the aqueous cleavage of the Ge-O bond of GeH(GeH3)2-OH (a cluster model of germanium) by F⁻, 3 further explicit waters, etchant at 1 mol/L, associative path
functional: PBE0-D3(BJ)/SMD//B3LYP-D4
remark: this method missed its lab check; no saddle was found, so a constrained structure stands in for it
activation free energy from the separated reactants to the first transition state (Ge–F bond formation) at 25 °C: 65.2 kJ mol⁻¹
Gibbs energy ΔG of the Ge–O bond-breaking transition state TS3 at 25 °C referenced to infinitely separated reactants: 85.8 kJ mol⁻¹

HF₂⁻ attack on Si(OSiH₃)(SiH₃)₂–H (molecular model of native silicon oxide) in water with rupture of the Si–H bond, 3 further explicit waters, etchant at 1 mol/L, associative path
functional: ωB97M-V/C-PCM//B3LYP-D4
remark: this method missed its lab check; no saddle was found, so a constrained structure stands in for it
activation free energy from the separated reactants to the first transition state (Si–F bond formation) at 25 °C: 91.9 kJ mol⁻¹

the aqueous cleavage of the Y-O bond of Y(OH)2(H2O)-OY(OH)2(H2O) (a cluster model of Y2O3) by H3PO4, 3 further explicit waters, etchant at 1 mol/L, a path on which the metal first binds the new group
functional: ωB97M-V/SMD//B3LYP-D4
remark: this method missed its lab check; no saddle was found, so a constrained structure stands in for it; in ωB97M-V/SMD it lies below a neighboring minimum, so is no barrier from that side; includes the metal's uptake of water; the metal may hold too few waters; forms with a further bridge, which can be much lower, were left out
activation free energy from the separated reactants to the first transition state (Y–O bond formation) at 25 °C: -116.5 kJ mol⁻¹

cleavage of the Ge–Si bond by aqueous OH⁻ in the Ge(SiH₃)₃-SiH₃ cluster model of SiGe, 3 further explicit waters, etchant at 1 mol/L, direct path with no adduct
functional: PBE0-D3(BJ)/SMD//B3LYP-D4
remark: this method missed its lab check; in ωB97M-V/SMD it lies below a neighboring minimum, so is no barrier from that side
Gibbs free energy change from the isolated reactants to the first transition state, where the germanium–oxygen bond forms and the germanium–silicon bond breaks, at 25 °C: 124.1 kJ mol⁻¹

the aqueous cleavage of the In-O bond of [In(OH)3-OSi(OH)3]⁻ (a cluster model of a silicate of In) by H3PO4, 3 further explicit waters, etchant at 1 mol/L, a path on which the metal first binds the new group
functional: PBE0-D3(BJ)/SMD//B3LYP-D4
remark: this method missed its lab check; no saddle was found, so a constrained structure stands in for it; includes the metal's uptake of water; the metal may hold too few waters; forms with a further bridge, which can be much lower, were left out
activation free energy from the separated reactants to the first transition state (In–O bond formation) at 25 °C: -35.3 kJ mol⁻¹

HF-assisted hydrolysis of the Si–N bond in the silicon nitride cluster model SiF₃-NHSiH₃ in aqueous solution, 3 further explicit waters, etchant at 1 mol/L, associative path
functional: r²SCAN-D4/SMD//B3LYP-D4
remark: this method missed its lab check; in ωB97M-V/SMD it lies below a neighboring minimum, so is no barrier from that side; the vibrations don't confirm a saddle
activation free energy from the separated reactants to the first transition state (Si–O bond formation) at 25 °C: 26.7 kJ mol⁻¹

Ge–H cleavage of GeH(GeH₃)F-H by OH⁻ (germanium cluster model, aqueous), 3 further explicit waters, etchant at 1 mol/L, associative path
functional: ωB97M-V/C-PCM//B3LYP-D4
remark: this method missed its lab check; no saddle was found, so a constrained structure stands in for it; in ωB97M-V/SMD it lies below a neighboring minimum, so is no barrier from that side
activation free energy from the separated reactants to the first transition state (Ge–O bond formation) at 25 °C: 33.8 kJ mol⁻¹

Ge–Si bond cleavage in GeH(SiH₃)F-SiH₃ (a cluster model of SiGe) by HF in aqueous solution, 3 further explicit waters, etchant at 1 mol/L, associative path
functional: ωB97M-V/C-PCM//B3LYP-D4
remark: this method missed its lab check; in ωB97M-V/SMD it lies below a neighboring minimum, so is no barrier from that side
ΔG‡(TS1) relative to separated reactants (Ge–F formation + 2 H transfers, 25 °C): 47.5 kJ mol⁻¹